DFT results

Within rev-vdW-DF2//r²SCAN+rVV10, the reaction MoO2Cl2 → MoO2Cl* + Cl* at a full inhibitor layer of aniline (bound by aniline → C6H6N* + ½ H2; 2.7 per nm²), less one molecule per cell, on W (110), bare (simulation cell cross-section 1.48 nm²) (remark: not checked against measurements) is found to have a transition-state energy relative to the separated reactants of -4.77 eV, a reaction barrier from the adsorbed state of 0.39 eV and an E(adsorbed products) − E(separated reactants) of -4.90 eV.

The reaction [C4H9S]* + HfCl4 → Cl* + [C4H9S]HfCl3* at a full inhibitor layer of butanethiol (bound by BuSH + OH* → C4H9S* + H2O; 3.8 per nm²) on hydroxylated monoclinic HfO2(-111) surface with 2.3 terminal and 2.3 bridging OH groups per nm² (simulation cell cross-section 1.31 nm²) was studied in rev-vdW-DF2//r²SCAN+rVV10 (remark: not checked against measurements; the top may be a constrained point on the way into the layer; the top of the way in, as none of the reaction's own was located), where its transition-state energy relative to the separated reactants equals -0.16 eV.

The reaction Ru(EtCp)(NC4H4) → C11H12NRu* + H* (by C-H scission, on the surface's metal atoms; Ru(EtCp)(NC4H4) = (ethylcyclopentadienyl)(pyrrolyl)ruthenium) at a full inhibitor layer of aniline (bound by aniline → C6H6N* + ½ H2; 4.5 per nm²) on clean TiN (100) facet (simulation cell cross-section 1.78 nm²) was studied in rev-vdW-DF2//r²SCAN+rVV10 (remark: not checked against measurements; from a constrained structure, not a true saddle; the inhibitors move aside, over an unknown barrier), where its transition-state energy relative to the separated reactants equals 4.36 eV and its shift of the transition-state energy by the inhibitor, inhibited less uninhibited surface, each at its best site equals 4.64 eV.